First-principles data

Ta2AlC [P63/mmc, hexagonal], point defect Cl_i, Cl at its preferred site, with 2 Ta and 3 Al in its coordination shell | r2SCAN meta-GGA | nearest Cl–Ta separation 2.35 Å | nearest Cl–Al separation 2.36 Å | distance between the Cl atom and the closest Al site of the perfect lattice 1.78 Å